Computed values

Calculations on Re_6/SiO$_2$(101) (α-cristobalite, 2.4 OSiMe3 nm⁻², 2.4 OH nm⁻²) (lowest total energy among the structures sampled, no cluster-surface reaction) with HSE06+D3(BJ)//r2SCAN+rVV10 (remark: the same calculation in r2SCAN+rVV10 missed its lab check; may include a change of the surface itself; an atom lies within the surface; rests on an intact structure that is metastable against reacting with the surface) yield an E$_b$/n relative to isolated gas-phase atoms (positive = bound) of 3.90 eV and a fragmentation energy into adsorbed clusters of 4 and 2 atoms of 7.14 eV.